crystal, symmetry, functional, remark, ΔH_mix relative to Pd3Sn (Pm-3m) and La3Sn (Pm-3m) [meV/atom]
La2PdSn, P4/mmm, DFT-PBEsol, doubtful: the cell and its end members may not have kept one structure, -134.7